Within DFT (PBE), As3 Cl1 I2 Sn6 (space group #12) (1 GPa) is found to have a length of lattice vector a of 7.422 angstrom, a lattice parameter b of 12.88 angstrom, a cell parameter along the c axis of 7.870 angstrom, a mass per unit volume of 5.706 g cm⁻³, a mean nearest-neighbor separation of 3.002 angstrom and a minimum first-shell coordination distance d$_{min}$ of As of 2.891 angstrom.

Cd1 Hg1 Te2 (space group #156) (2 GPa) was studied in DFT (PBEsol), where its length of lattice vector a equals 4.528 angstrom, its cell parameter along the c axis equals 7.431 angstrom, its mass per unit volume equals 7.151 g cm⁻³, its mean nearest-neighbor separation equals 2.776 angstrom, its minimum first-shell coordination distance d$_{min}$ of Hg equals 2.780 angstrom and its largest Hg–ligand distance in the first coordination shell equals 2.784 angstrom.

Cd1 Mg1 Te2 (space group #160) was studied in DFT (PBE), where its length of lattice vector a equals 4.646 angstrom, its cell parameter along the c axis equals 45.40 angstrom, its mass per unit volume equals 4.602 g cm⁻³ and its mean nearest-neighbor separation equals 2.834 angstrom.

Mn1 S1 (space group #194) (2.5 GPa) was studied in DFT (PBEsol), where its length of lattice vector a equals 3.262 angstrom, its cell parameter along the c axis equals 5.623 angstrom, its mass per unit volume equals 5.574 g cm⁻³, its mean nearest-neighbor separation equals 2.350 angstrom, its minimum first-shell coordination distance d$_{min}$ of S equals 2.350 angstrom and its largest S–ligand distance in the first coordination shell equals 2.350 angstrom. Experimentally, Mn1 S1 (α, cubic, Fm-3m) at ambient pressure has a density of 4 g/cm³ (298 K).